Formula & Symmetry & Case & Functional & Remark & W$_{sep}$(with S) − W$_{sep}$(pure) per S atom for rigid cleavage [eV] & σ$_{max}$ of the rigid traction–separation curve (estimated at the r²SCAN peak position) [GPa] & Relative change in cohesive strength vs. the pure crystal (estimated at the r2SCAN peak-stress separation) [%] \\
\hline
Cu & #225 & (111) cleavage through a layer of substitutional S on Cu sites, 6.03 S per nm² or 1 per 3 primitive cells of the plane, neutral cell, cut between atomic planes 2.06 Å apart & PBEsol on rescaled r²SCAN geometries & not checked against measurements & -1.30 & 14.8 & -37.5 \\